{"compound": "zinc-blende GaP", "space_group": "F-43m", "system": "interstitial H, in the lowest form on its migration path", "method": "r2SCAN meta-GGA", "remark": "not checked against measurements", "Ω_rel for q = +1 with EF at the valence-band maximum [Å³]": 11.7, "relaxation volume in charge state +1 with the Fermi level at the conduction band minimum [Å³]": 8.7}
{"compound": "H2S adsorbed on a bare TiSi2 (C54) (001) slab", "system": "coverage 0.64 per nm², reacted: split into SH (on Si and Ti) and H (on Si and Ti), 1 S-H bond opened", "method": "RPBE", "remark": "not checked against measurements; the thin slab distorts; the surface is metastable, as it has a lower form; other products may be lower", "adsorption energy with surface reaction, referenced to the gas-phase molecule (exothermic negative) [eV]": -1.19}
{"compound": "a-In–Ga–Zn–O with cation ratio In:Ga:Zn = 10:1:1", "system": "mean spectrum of 32 random O atoms, defect-free model, absolute energies fixed by the experimental peak of ZnO, 1 eV broadening applied", "method": "r²SCAN with half a core hole", "remark": "such values missed their lab check; a learned potential made the glass", "oxygen K-edge XAS onset (0.25 Mb cross-section threshold) [eV]": 531.26, "center of gravity of the O K-edge absorption from 528 to 548 eV [eV]": 538.45, "location of the 1st of 3 maxima in the O K-edge absorption cross-section [eV]": 533.4, "O K-edge NEXAFS peak energy (2nd peak out of 3) [eV]": 535.7, "hν at O K-edge XAS peak 3 of 3 [eV]": 538.1}
{"compound": "SiCl2F adsorbate on Ni-terminated δ-Ni2Si(100) (lattice axes b < a < c)", "method": "RPBE//rev-vdW-DF2", "remark": "the same calculation in rev-vdW-DF2 missed its lab check", "reaction energy of formation from gaseous HF, SiH4, HCl and H2 [eV]": -3.18}
{"compound": "dissociative ionization of gas-phase CF3CHFCHF2 by electron impact to give CF3CHFCHF⁺ + F + 2e⁻", "system": "parent molecule: 1,1,1,2,3,3-hexafluoropropane", "method": "r²SCAN-D4//ωB97X-D3(BJ)", "thermodynamic threshold (T = 0 K) [eV]": 13.83}
{"compound": "tungsten silicide", "space_group": "I4/mmm", "system": "self-supporting film (orientation (001), thickness 0.78 nm), 6 atomic layers thick, Si surface and W subsurface layers on each side, 1.29 Å apart before relaxation", "method": "r2SCAN meta-GGA", "DOS at EF [states/(eV atom)]": 0.468}
{"compound": "clean (110) facet of W", "system": "reaction C2H3O2* + H2O → AcOH + OH* at a full inhibitor layer of acetic acid (bound by AcOH → C2H3O2* + ½ H2; 7.4 per nm²), slab cell with a surface area of 1.48 nm²", "method": "optB88-vdW//r²SCAN+rVV10", "remark": "r2SCAN+rVV10 missed its lab check on layers' densities and losses; a higher saddle may lie on the way; an unconfirmed saddle", "energy barrier with respect to the adsorbed state [eV]": 2.35, "apparent barrier (transition state vs. separated reactants) [eV]": 2.13}
{"compound": "TaH3 adsorbed on N-terminated ε-TaN(10-11)", "method": "rev-vdW-DF2", "remark": "this method missed its lab check", "formation energy referenced to solid tantalum and H2 gas [eV]": -1.17}
{"compound": "a Si vacancy near the interface of SiO2 on the polar faces of 4H-SiC", "system": "0.7 Å into the 4H-SiC from interface 1, the Si face, (0001), of 4H-SiC against SiO2, at a site bonded to 3 C + 1 O", "method": "r2SCAN meta-GGA", "remark": "one site in one model; the defect moves or rebonds away from this site; includes a wider rearrangement of the stack; its rebonding leaves an atom further out short of a bond; not converged with the cell's size; a broken-symmetry spin state; the same calculation in HSE06 missed its lab check", "Hubbard U of the defect level, U_eff, with q = -1 as the middle charge state [eV]": 0.07}
{"compound": "single C atom adsorbed on Ti(0001)", "method": "RPBE", "remark": "the same calculation in r2SCAN+rVV10 missed its lab check on barriers; the adatom is metastable, as it's lower once it enters or rearranges the surface; it may sink or react before it hops", "lowest-barrier direction's hop activation energy [eV]": 0.467}
{"compound": "O-site vacancy in the amorphous phase of Ga2O3", "system": "realization no. 8 of the 180-atom cell", "method": "r2SCAN meta-GGA", "remark": "a learned potential made the glass; not checked against measurements; the RPA puts such levels lower in energy", "EC − ε(+2/0) with each charge state at its lowest-energy site [eV]": 0.43}
{"compound": "H-covered 4H-SiC(000-1) with bilayer steps, apart from the reacting sites", "system": "reaction H(g) + SiH3* → SiH2* + H2(g) (abstraction by a radical) at a surface Si atom at a step's edge, adjacent Si-H group, surface supercell of 2.62 nm²", "method": "HSE06-D3(BJ)//r²SCAN+rVV10", "remark": "not checked against measurements", "energy of reaction between isolated reactants and isolated products [eV]": -0.78, "reaction energy from separated reactants to adsorbed products, before desorption [eV]": -0.85, "E_des of the gaseous product [eV]": 0.06}
{"compound": "reaction Ir(C2H4)2(Cp)* → Ir(C2H4)2* + (Cp)* on Ir(111)", "method": "r²SCAN+rVV10//rev-vdW-DF2", "remark": "the same calculation in rev-vdW-DF2 missed its lab check; the path may rise further; only an estimate, as no saddle converged", "ETS − EIS, with the adsorbed reactant as initial state [eV]": 0.61, "transition-state energy referenced to the vapour-phase reactant [eV]": -0.79}
{"compound": "scission of surface-bound CH2C(C)C(C)CHCHCC into surface-bound CH2C(C)C(C)CHCHC and a carbon adatom on Ru(0001)", "method": "harmonic transition-state theory on rev-vdW-DF2", "remark": "this method missed its lab check on barriers", "200 °C forward rate constant, log10(k/s⁻¹)": 2.6, "300 °C forward rate constant, log10(k/s⁻¹)": 4.3, "400 °C forward rate constant, log10(k/s⁻¹)": 5.6, "log10 of the reverse rate coefficient in s⁻¹ per surface site at 300 °C, for unit coverages of the reacting species": -1.0}
{"compound": "pristine NiSi(010) (Pnma, b < a, c)", "system": "etch step ClF3(g) → Cl (on 1 Si) + 2 F (each on 1 Si) + F (on 2 Ni) (ClF3 breaking its Cl-F bond), A = 1.13 nm² per surface cell", "method": "RPBE//r²SCAN+rVV10", "remark": "not checked against measurements; the surface is metastable, as it has a lower form", "reaction energy from the separated reactants to the product [eV]": -10.25}
{"compound": "single Al atom on S-deficient freestanding monolayer 1H-MoS2, two neighbouring S atoms removed from the top surface", "system": "adsorbed from below", "method": "r²SCAN+rVV10", "remark": "this method missed its lab check", "signed height from the midplane of the layer, positive above [Å]": -3.29}
{"compound": "CoSi2(111) (bare, Si-Co-Si termination)", "system": "surface Co atom (bonded to 7 Si, and to O of the adsorbate; 0.5 Å below the adsorbate-free surface's top heavy atom) beside reacted CF3COOH (split into OH (on Co and Si) and C2F3O (on Co and Si)), coverage 0.91 × 10¹⁴ cm⁻²", "method": "RPBE ΔSCF on r²SCAN+rVV10 geometries", "remark": "its lab check passed, but had no case like this; its calibration, in a metal, may not carry over; other products may be lower", "Co 2p3/2 BE (vs. EF, one-point calibration to experiment) [eV]": 778.27}
{"compound": "a 6-atom Cu cluster on bare monoclinic HfO2(-111)", "system": "unreacted with the surface", "method": "DFT (PBEsol)", "remark": "the same calculation in r2SCAN+rVV10 missed its lab check", "energy of the heaped or upright form less the flat-lying form [eV]": 0.45}
{"compound": "bare Mo(110)", "system": "Si(NCO)4 adsorbed, 1.12 nm² cell", "method": "transition-state theory on r²SCAN+rVV10", "Arrhenius activation energy Ea,des for desorption of the intact molecule, T = 250 °C [eV]": 5.29, "log₁₀ of the Arrhenius prefactor for desorption of the intact molecule, in s⁻¹, at 250 °C": 24.3, "base-10 logarithm of the rate constant for desorption of the intact molecule in s⁻¹ at 150 °C": -38.8, "base-10 logarithm of the rate constant for desorption of the intact molecule in s⁻¹ at 250 °C": -26.7, "base-10 logarithm of the rate constant for desorption of the intact molecule in s⁻¹ at 350 °C": -18.6, "base-10 logarithm of the rate constant for desorption of the intact molecule in s⁻¹ at 450 °C": -12.7}
{"compound": "a-In–Ga–Zn–O with cation ratio In:Ga:Zn = 3:1:2", "system": "O atom (bonded to 2 In, 1 Ga and 1 Zn; 3.59 Å from the defect) at an O vacancy (charge +2; the missing O was bonded to 1 In, 1 Ga and 2 Zn; nearest metals Zn at 2.0 Å, Zn at 2.3 Å, In at 2.6 Å, Ga at 2.6 Å and In at 3.3 Å)", "method": "r2SCAN meta-GGA", "remark": "not checked against measurements; a learned potential made the glass; without the cell's charged background, about 0.2 eV higher per unit of positive charge; with the core hole its sign may differ", "initial-state contribution to the O 1s binding energy shift from the average over O atoms in the defect-free film [eV]": -0.23, "defect-induced initial-state shift in the O 1s binding energy of the same atom [eV]": 0.09}
{"compound": "H-elimination step cyclo[C(CHCH2)CHCHCHCH]* → cyclo[C(CHCH)CHCHCHCH]* + H* on an Ni(111) slab", "method": "harmonic transition-state theory on r²SCAN+rVV10//rev-vdW-DF2", "remark": "the same calculation in rev-vdW-DF2 missed its lab check on barriers", "200 °C forward rate constant, log10(k/s⁻¹)": 7.2, "300 °C forward rate constant, log10(k/s⁻¹)": 8.2, "400 °C forward rate constant, log10(k/s⁻¹)": 8.9, "log10 of the reverse rate coefficient in s⁻¹ per surface site at 300 °C, for unit coverages of the reacting species": 7.3}
{"compound": "quartz (silicon dioxide)", "space_group": "P3221", "system": "fluorine–arsenic complex (F_i–As_Si), charge +1, spin 1/2, about C1 symmetry, nucleus: As with 4 O at 1.68 to 1.69 Å, part of the defect, 2.35 Å from the atom with the most spin", "method": "r²SCAN on HSE06 geometries", "remark": "the isotropic part lacks core polarization; in a test radical the isotropic part was over 25% off the all-electron value", "isotropic hyperfine coupling to arsenic-75 [MHz]": -10.6, "⁷⁵As anisotropic hyperfine constant b (A∥ = a + 2b) [MHz]": -0.92}
{"compound": "GaF3(01-12) at its fivefold site", "system": "reaction Ga(CH3)* + 2 F* → Ga vacancy + GaF2(CH3)(g) at a top Ga atom (originally bonded to 5 F), 2.01 nm² cell", "method": "RPBE//r²SCAN+rVV10", "remark": "not checked against measurements; a state may be metastable", "E_des(etch product) [eV]": 1.10}
{"compound": "H2S adsorbed on bare Pd(111)", "system": "coverage 0.95 per nm², intact", "method": "vdW-DF2", "d_min(S_ads-Pd_surf) [Å]": 2.45}
{"compound": "the reaction Mo((CH3)3CN)2(N(CH3)2)2* → Mo((CH3)3CN)(N(CH3)2)2* + (CH3)3CN* on Si-terminated tetragonal MoSi2(112) precovered with 15.7 Si per nm²", "system": "1.65 nm² cell", "method": "optB88-vdW//rev-vdW-DF2", "remark": "the same calculation in rev-vdW-DF2 missed its lab check on clean surfaces' barriers; the surface itself rearranges; the layer rearranges into a lower form than its reference; the search may have missed a lower arrangement of the layer; the layer is metastable; the clean surface was searched harder than the layer; only an estimate, as no saddle converged; it binds differently on the clean surface; the clean surface's value is doubtful", "change in transition-state energy from the clean surface, with both energies relative to the gas [eV]": -0.62}
{"compound": "reaction Cu(C2H5)* → Cu* + C2H5* on Al-terminated θ-CuAl2(001)", "method": "harmonic transition-state theory on rev-vdW-DF2", "remark": "this method missed its lab check on barriers", "200 °C forward rate constant, log10(k/s⁻¹)": 8.2, "300 °C forward rate constant, log10(k/s⁻¹)": 8.9, "400 °C forward rate constant, log10(k/s⁻¹)": 9.3}
{"compound": "clean Si(001)-(2×1)", "system": "reaction NH3(g) → NH2* + H* (dissociative adsorption; NH2 goes to the Si atom and H to the Ge atom) at neighbouring atoms of two dimers in one row (bare Si and bare Ge), lateral cell area of 2.36 nm²", "method": "RPBE//r²SCAN+rVV10", "remark": "not checked against measurements; a state with two lone dangling bonds may have a lower, spin-polarized form", "reaction energy relative to the separated reactants [eV]": -0.88}
{"compound": "rutile germanium oxide", "space_group": "P42/mnm", "system": "vacancy–fluorine complex (Va_O–F_O), lowest-energy configuration for each charge state", "method": "r2SCAN meta-GGA", "remark": "the supercell may bias an open shell's anisotropy; not checked against measurements", "lowest eigenvalue of the elastic dipole tensor in charge state 0 (positive for lattice expansion) [eV]": 7.0, "intermediate eigenvalue of the elastic dipole tensor in charge state 0 (positive for lattice expansion) [eV]": 14.7, "largest principal value of the elastic dipole tensor in charge state 0 (positive for lattice expansion) [eV]": 16.1}
{"compound": "a-In–Ga–Zn–O with cation ratio In:Ga:Zn = 4:2:3", "system": "In atom (bonded to 5 O; 3.13 Å from the defect) at interstitial H (charge -1; as H on metal; nearest metals Zn at 1.6 Å, In at 1.9 Å, In at 2.4 Å, In at 3.1 Å and In at 3.2 Å)", "method": "LAK on r²SCAN geometries", "remark": "such values missed their lab check, which had only other elements; a learned potential made the glass; usually not the lowest form at this charge; includes a lasting rearrangement of the glass", "nuclear quadrupole interaction constant C_Q(¹¹⁵In) [MHz]": 136}
{"compound": "reaction [Ni(C2H4NO2)(H2O)4]⁺ + C2H4NO2⁻ ⇌ [Ni(C2H4NO2)2(H2O)2] + 2 H2O in aqueous solution", "system": "ligand, in any protonation state: glycinate", "method": "ωB97M-V/SMD//B3LYP-D4 with 12 explicit outer waters", "remark": "this method missed its lab check; the method's mean absolute error on like measurements is 1.8 log units", "log K for binding at 25 °C": 3.8, "ΔG° of reaction at 25 °C [kJ mol⁻¹]": -21.8}
{"compound": "gaseous AlMe2(NSi2H6)⁺", "system": "doublet, cation of: (disilylamido)dimethylaluminium", "method": "ωB97X-D3(BJ)", "ZPE [eV]": 3.473}
{"compound": "the gas-phase dissociative electron attachment e⁻ + GeCl2(NH3) → GeCl2⁻ + NH3", "method": "ωB97M-V//ωB97X-D3(BJ)", "remark": "not checked against measurements", "thermodynamic threshold (T = 0 K) [eV]": -0.58}